## melt-quenched amorphous InGaZnO₄ (quench rate 3 K/ps), In atom (bonded to 6 O at 2.09 to 2.31 Å), defect-free, quenched sample 2
r²SCAN results
remark: such values missed their lab check, which had only other elements; a learned potential made the glass
¹¹⁵In nuclear quadrupole coupling constant (C_Q): -183 MHz
electric field gradient asymmetry parameter: 0.58